DFT (r2SCAN) gives Cr3 Ru1 V2 (R-3m) (cell parameters taken from Ta2Cr3Ru) a mean distance to the closest neighbouring atom of 2.572 angstrom and an average of the 16 shortest interatomic distances from the V site of 2.918 angstrom.
DFT (LDA) gives Ga1 Rh1 V3 W3 (R3) a density of electronic states g(E) within roughly 0.2 eV on either side of the Fermi level of 1.320 states/eV per atom.